We ran r2SCAN on LaPt6B2 [C2/m] and found that its volume is 16 Å³/atom.